Simulation summary

Calculations on a neutral Cu interstitial in Ga2AlBAs4 (Cm) (48-atom cell, from the pure elements) with r²SCAN-L (remark: doubtful: it includes the strain energy of another functional's geometry) yield a defect formation energy of 1.91 eV.

Calculations on trigonal Fe₆Co₅Ni intermetallic (P3̄m1, no. 164) with DFT-HSE06 (remark: doubtful: it includes the strain energy of another functional's geometry) yield an energy of formation of -0.36 eV per atom.